DFT results

crystal & case & theory & remark & quadrupole coupling C_Q of ¹⁷O [MHz] \\
\hline
a-InGaZnO4 (cooling rate 270 K/ps) & O atom (bonded to 1 In and 2 Ga at 1.83 to 2.38 Å), pristine structure from quench run 6 & r2SCAN with semicore states & such values missed their lab check; a learned potential made the glass & 5.79 \\